Computed values

Calculations on the reaction Y* + 3 H(Me2amd)(g) → Y vacancy holding 3 H + Y(Me2amd)3(g) (Me2amd = N,N'-dimethylacetamidinate) at a top Y atom (originally bonded to 5 O) on bare bixbyite Y2O3(111) surface (1.94 nm² cell) with HSE06-D3(BJ)//r²SCAN+rVV10 (remark: r2SCAN+rVV10 missed its lab check on which materials etch) yield an overall reaction energy per atom removed of 0.79 eV. Calculations on a Ga atom (bonded to 4 N at 1.94 to 1.97 Å; 5.8 Å into the Al0.25Ga0.75N from the interface at the metal face (0001) of Al0.25Ga0.75N) in a stack of Si3N4/Al0.25Ga0.75N (polar faces) with r²SCAN ΔSCF on HSE06 geometries (remark: atoms' shifts narrowly missed their lab check; one small model of the interface) yield a ΔBE(Ga 2p) vs. the Al0.25Ga0.75N interior mean of 0.00 eV. With r²SCAN on HSE06 geometries, we obtain for an aluminum–oxygen divacancy (Vac_{Al}–Vac_{O}) in theta-Al2O3 (No. 12) (charge +1, spin 1, on the Al site with 4 O at a mean 1.77 Å and the O site with 3 Al at a mean 1.83 Å, about C1 symmetry, nucleus: Al with 6 O at 1.82 to 1.95 Å, part of the defect, 3.57 Å from the atom with the most spin) (remark: the isotropic part lacks core polarization) an isotropic ²⁷Al HFCC of -10.7 MHz and a ²⁷Al dipolar hyperfine coupling b (A∥ = a_iso + 2b) of 0.30 MHz. With r²SCAN-D4//ωB97X-D3(BJ), we obtain for the product complex (PC) for the ligand exchange InCl3(g) + Al(C2H5)3(g) → In(C2H5)Cl2(g) + Al(C2H5)2Cl(g) (singlet) (remark: not checked against measurements) a 298 K enthalpy referenced to the isolated reactants of -211.2 kJ mol⁻¹.